{"compound": "HfCuAg₃Zn", "space_group": "R3m", "method": "PBEsol", "mean atomic volume [Å³ per atom]": 16.5}
{"compound": "TiNbAu", "space_group": "P4/nmm", "system": "at 16 GPa", "method": "HSE06", "mean atomic volume [Å³ per atom]": 15.8}
{"compound": "LaRhSn₃", "space_group": "I4mm", "method": "HSE06", "mean atomic volume [Å³ per atom]": 24.8}
{"compound": "Zn₄IrCu", "space_group": "I4/mmm", "method": "HSE06", "mean atomic volume [Å³ per atom]": 16.7}
{"compound": "BaSrZn₂Si₂", "space_group": "P3̄m1", "method": "PET-OMat-S (machine-learned potential)", "mean atomic volume [Å³ per atom]": 25.8}
{"compound": "Ti3NbSi2", "space_group": "Cmmm", "method": "r2SCAN", "mean atomic volume [Å³ per atom]": 15.5}
{"compound": "LuTlS₂", "space_group": "R3̄m", "method": "LDA", "mean atomic volume [Å³ per atom]": 23.1}
{"compound": "MoIr₂Cu", "space_group": "P4/mmm", "method": "rev-vdW-DF2", "mean atomic volume [Å³ per atom]": 14.0}
{"compound": "NaCaIrH₆", "space_group": "F4̄3m", "method": "r²SCAN+SOC", "mean atomic volume [Å³ per atom]": 10.3}
{"compound": "HgTlAs₃O₆", "space_group": "R3", "method": "LDA", "mean atomic volume [Å³ per atom]": 18.7}
{"compound": "chalcopyrite MgGeP₂", "method": "PET-OMAD-S (machine-learned potential)", "mean atomic volume [Å³ per atom]": 21.9}
{"compound": "Ta₂Nb₄C₃", "space_group": "P3̄m1", "method": "r²SCAN+SOC", "mean atomic volume [Å³ per atom]": 14.0}